Calculated properties

Ag9BS6 in P1, triclinic
functional: r2SCAN+SOC
remark: The undoped crystal's own electrons and holes change the coefficient by 10 μV/K or more up to 10¹⁸ per cm³ at 600 K and up to 10¹⁹ at 900 K, and the second set's often at heavier doping and lower temperature too. Those values, of which some even have their sign reversed, hang on the gap, and on giving electrons and holes the same relaxation time. r2SCAN usually makes a gap too narrow. HSE06 gives these bands a gap of 1.17 eV
undoped Seebeck coefficient with scattering by density of states (600 K): -490 μV/K
undoped Seebeck coefficient with scattering by density of states (900 K): -309 μV/K

cadmium(II) selenide in Fm-3m, cubic
functional: r2SCAN+SOC
remark: The undoped crystal's own electrons and holes change the coefficient by 10 μV/K or more up to 10²⁰ per cm³ at 300 K, up to 10²¹ at 600 K and up to 10²¹ at 900 K, and the second set's often at heavier doping and lower temperature too. Those values hang on the overlap, and on giving electrons and holes the same relaxation time. r2SCAN can close a real gap. HSE06 gives these bands a gap of 0.27 eV
undoped Seebeck coefficient with scattering by density of states (300 K): -90 μV/K
undoped Seebeck coefficient with scattering by density of states (600 K): -84 μV/K
undoped Seebeck coefficient with scattering by density of states (900 K): -81 μV/K

chalcopyrite-type zinc tin antimonide
functional: r2SCAN+SOC
remark: The undoped crystal's own electrons and holes change the coefficient by 10 μV/K or more up to 10¹⁸ per cm³ at 300 K, up to 10¹⁹ at 600 K and up to 10²⁰ at 900 K, and the second set's often at heavier doping and lower temperature too. Those values, of which some even have their sign reversed, hang on the gap, and on giving electrons and holes the same relaxation time. r2SCAN usually makes a gap too narrow
undoped Seebeck coefficient with scattering by density of states (300 K): -82 μV/K
undoped Seebeck coefficient with scattering by density of states (600 K): -60 μV/K
undoped Seebeck coefficient with scattering by density of states (900 K): -51 μV/K

BaCaMgTe3 in Cmcm, orthorhombic
functional: HSE06+SOC
undoped Seebeck coefficient with scattering by density of states (900 K): -816 μV/K

Ba2MgO6Se in Fm-3m, cubic
functional: r2SCAN+SOC
undoped Seebeck coefficient with scattering by density of states (900 K): -807 μV/K

Ag2GeTe3 in Cmc21, orthorhombic
functional: r2SCAN+SOC
remark: The undoped crystal's own electrons and holes change the coefficient by 10 μV/K or more up to 10¹⁸ per cm³ at 300 K, up to 10¹⁹ at 600 K and up to 10²⁰ at 900 K, and the second set's often at heavier doping and lower temperature too. Those values, of which some even have their sign reversed, hang on the gap, and on giving electrons and holes the same relaxation time. r2SCAN usually makes a gap too narrow. HSE06 gives these bands a gap of 0.44 eV
undoped Seebeck coefficient with scattering by density of states (300 K): -230 μV/K
undoped Seebeck coefficient with scattering by density of states (600 K): -135 μV/K
undoped Seebeck coefficient with scattering by density of states (900 K): -92 μV/K

AlBiHf2Pd2 in I-42d, tetragonal
functional: r2SCAN+SOC
remark: The undoped crystal's own electrons and holes change the coefficient by 10 μV/K or more up to 10¹⁹ per cm³ at 600 K and up to 10²⁰ at 900 K, and the second set's often at heavier doping and lower temperature too. Those values, of which some even have their sign reversed, hang on the gap, and on giving electrons and holes the same relaxation time. HSE06 gives these bands a gap of 0.56 eV
undoped Seebeck coefficient with scattering by density of states (300 K): -702 μV/K
undoped Seebeck coefficient with scattering by density of states (600 K): -341 μV/K
undoped Seebeck coefficient with scattering by density of states (900 K): -229 μV/K

AgCu3In4Te8 in P1, triclinic
functional: r2SCAN+SOC
remark: The undoped crystal's own electrons and holes change the coefficient by 10 μV/K or more up to 10¹⁸ per cm³ at 600 K and up to 10¹⁹ at 900 K, and the second set's often at heavier doping and lower temperature too. Those values, of which some even have their sign reversed, hang on the gap, and on giving electrons and holes the same relaxation time. r2SCAN usually makes a gap too narrow. HSE06 gives these bands a gap of 0.75 eV
undoped Seebeck coefficient with scattering by density of states (300 K): -477 μV/K
undoped Seebeck coefficient with scattering by density of states (600 K): -229 μV/K
undoped Seebeck coefficient with scattering by density of states (900 K): -155 μV/K

CuInTeS in Cc
functional: r2SCAN+SOC
remark: The undoped crystal's own electrons and holes change the coefficient by 10 μV/K or more up to 10¹⁸ per cm³ at 600 K and up to 10¹⁹ at 900 K, and the second set's often at heavier doping and lower temperature too. Those values, of which some even have their sign reversed, hang on the gap, and on giving electrons and holes the same relaxation time. r2SCAN usually makes a gap too narrow. HSE06 gives these bands a gap of 1.00 eV
undoped Seebeck coefficient with scattering by density of states (300 K): -719 μV/K
undoped Seebeck coefficient with scattering by density of states (600 K): -342 μV/K
undoped Seebeck coefficient with scattering by density of states (900 K): -217 μV/K

CuO3Ta in C2/m, monoclinic
functional: r2SCAN+SOC
remark: The undoped crystal's own electrons and holes change the coefficient by 10 μV/K or more up to 10¹⁸ per cm³ at 900 K, and the second set's often at heavier doping and lower temperature too. Those values hang on the gap, and on giving electrons and holes the same relaxation time. r2SCAN usually makes a gap too narrow. HSE06 gives these bands a gap of 2.84 eV; The holes are so heavy that they may hop rather than move in bands, which the calculation assumes
undoped Seebeck coefficient with scattering by density of states (900 K): -811 μV/K

N2Sr2Zn in I4/mmm, tetragonal
functional: r2SCAN+SOC
remark: The undoped crystal's own electrons and holes change the coefficient by 10 μV/K or more up to 10¹⁸ per cm³ at 900 K, and the second set's often at heavier doping and lower temperature too. Those values hang on the gap, and on giving electrons and holes the same relaxation time. r2SCAN usually makes a gap too narrow. HSE06 gives these bands a gap of 1.64 eV
undoped Seebeck coefficient with scattering by density of states (600 K): -837 μV/K
undoped Seebeck coefficient with scattering by density of states (900 K): -471 μV/K

tantalum tetratelluride in P4/mcc, tetragonal
functional: r2SCAN+SOC
remark: The undoped crystal's own electrons and holes change the coefficient by 10 μV/K or more up to 10²¹ per cm³ at 300 K, up to 10²¹ at 600 K and up to 10²¹ at 900 K, and the second set's often at heavier doping and lower temperature too. Those values, of which some even have their sign reversed, hang on the overlap, and on giving electrons and holes the same relaxation time. r2SCAN can close a real gap. HSE06 gives these bands no gap
undoped Seebeck coefficient with scattering by density of states (300 K): 1 μV/K
undoped Seebeck coefficient with scattering by density of states (600 K): 0 μV/K
undoped Seebeck coefficient with scattering by density of states (900 K): 2 μV/K

trigonal tellurium in P3121, trigonal
functional: r2SCAN+SOC
remark: The undoped crystal's own electrons and holes change the coefficient by 10 μV/K or more up to 10¹⁸ per cm³ at 300 K, up to 10¹⁹ at 600 K and up to 10²⁰ at 900 K, and the second set's often at heavier doping and lower temperature too. Those values hang on the gap, and on giving electrons and holes the same relaxation time. r2SCAN usually makes a gap too narrow. HSE06 gives these bands a gap of 0.37 eV
undoped Seebeck coefficient with scattering by density of states (300 K): -165 μV/K
undoped Seebeck coefficient with scattering by density of states (600 K): -97 μV/K
undoped Seebeck coefficient with scattering by density of states (900 K): -40 μV/K

Nd4O4Se3 in Amm2, orthorhombic
functional: r2SCAN+SOC
undoped Seebeck coefficient with scattering by density of states (900 K): -780 μV/K

Ba2Se2Te in I4/mmm, tetragonal
functional: HSE06+SOC
undoped Seebeck coefficient with scattering by density of states (900 K): -599 μV/K

Ge5La2Ru3 in Ibam, orthorhombic
functional: r2SCAN+SOC
remark: The undoped crystal's own electrons and holes change the coefficient by 10 μV/K or more up to 10²¹ per cm³ at 300 K, up to 10²¹ at 600 K and up to 10²¹ at 900 K, and the second set's often at heavier doping and lower temperature too. Those values hang on the overlap, and on giving electrons and holes the same relaxation time. HSE06 gives these bands no gap
undoped Seebeck coefficient with scattering by density of states (300 K): -10 μV/K
undoped Seebeck coefficient with scattering by density of states (600 K): -10 μV/K
undoped Seebeck coefficient with scattering by density of states (900 K): -7 μV/K